crystal  case  theory  remark  formation energy of the Ru self-interstitial [eV]
Ru self-diffusion along the coincidence interface of Ru(0001) with Al-terminated α-Al2O3(0001)  matched at 3:1 surface cells, rotated by 30°, Al2O3 strained by -1.6% and -1.6%  RPBE  the same calculation in r2SCAN missed its lab check; an idealized interface; the cell's two interfaces act on each other across the thin layer  3.81